DFT results

Tl6SeI4 (space group P4/mnc) by r2SCAN+rVV10 => formation energy -0.7 eV/atom; vs measured: formation enthalpy = -609.7 kJ/mol (298 K, EMF)